## ordered KPbAs0.5Sb0.5 (space group #156)
DFT-PBEsol results
conduction-band effective mass: 0.29 m_e

## Hf4AuGeN2 (space group #187), Ga_Au center, 1/4 substitution
DFT-PBEsol results
remark: doubtful
energy of substitution: -0.02 eV

## ordered Sc0.8In0.2N (space group #166), V_Sc[0] center (site 2 of 2), pure-element reservoirs, 30-atom supercell
DFT-r2SCAN results
formation energy: 9.90 eV

## ordered WSe0.5Te1.5 (space group #6), two-dimensional structure, 1 layer thick
DFT (LDA) results
remark: doubtful
workfunction: 4.61 eV